Y2Se3, sheet; MS2; ionization energy 7.0 eV